Computed values

mu-Nb6Co7
functional: PBEsol
volume per atom: 13.2 Å^3/atom